According to a mean-field microkinetic model on r2SCAN+rVV10//rev-vdW-DF2 (worse than guessing on published processes), thermal (plasma-free) ALD of Ru on Ru(0001), Ru(CO)5 + O2 chemistry (doses: 10 Pa for 2 s then 100 Pa for 10 s, with 5 s purges) (remark: this model missed its lab check; the model has no sink for the precursor's carbon, so any that stays limits growth; no sign that the precursor is stable) has a highest temperature of the ALD window, scanned from 50 to 400 °C of 75 °C.
According to a mean-field microkinetic model on r2SCAN+rVV10//rev-vdW-DF2 (worse than guessing on published processes), the thermal ALD recipe for Rh on Rh(211) (Rh(acac)3 dose, purge, HCOOH dose, purge) (doses: 10 Pa for 2 s then 100 Pa for 10 s, with 5 s purges, acac: acetylacetonate) (remark: this model missed its lab check; every site acts as a step edge in the model; the model has no sink for the precursor's carbon, so any that stays limits growth; no sign that the precursor is stable; the slab's lower magnetic state isn't used) has a highest temperature of the ALD window, scanned from 50 to 400 °C of 400 °C.
At the a mean-field microkinetic model on optB88-vdW//rev-vdW-DF2 (worse than guessing on published processes) level, thermal ALD of iridium films on Ir(111) from the β-diketonate precursor Ir(acac)(CO)2 with O2 as the second reactant (doses: 10 Pa for 2 s then 100 Pa for 10 s, with 5 s purges, acac: acetylacetonate) (remark: this model missed its lab check; the model has no sink for the precursor's carbon, so any that stays limits growth; no sign that the precursor is stable; near this end, the outcome rests on a by-product's vapour pressure, which is very unsure) shows a highest temperature of the ALD window, scanned from 50 to 400 °C of 325 °C.
According to a mean-field microkinetic model on optB88-vdW//rev-vdW-DF2 (worse than guessing on published processes), thermal ALD of Mo on Mo(110) from Mo(PhMe)2, then N2O (doses: 10 Pa for 2 s then 100 Pa for 10 s, with 5 s purges) (remark: this model missed its lab check; depends on steps whose barriers are unknown; the model has no sink for the precursor's carbon, so any that stays limits growth; no sign that the precursor is stable; saturation is unsure, as dense layers rebuild the surface) has a highest temperature of the ALD window, scanned from 50 to 400 °C of 400 °C.